Computed values

Crystal; Space group; Method; Result
NiAl2S4; C2/m, no. 12; PBEsol; atomic volume 15.9 Å³ per atom
Zr4N3; Cmmm, no. 65; HSE06; DOS within ~0.2 eV of E_F 0.307 states/eV per atom